First-principles data

Compound, Symmetry, Case, Method, Work function [eV]
B20 cobalt monogermanide, "P213, cubic", "(0 0 1) facet, d_slab = 4.6 Å", PBEsol, 4.63
Pt1 Si1 Zr1, "Pnma, orthorhombic", "(0 0 1) facet, d_slab = 3.8 Å", PBE, 3.56